Simulation summary

crystal, symmetry, system, functional, surface energy [J m-2]
(10-12)-oriented Hf3Nb2Ga3 surface, "P6_3/mcm, no. 193", -, r2SCAN meta-GGA, 2.3
(012)-oriented Ca2CuNiN2 surface, "Pmmm, no. 47", spin-paired calculation, r2SCAN meta-GGA, 1.5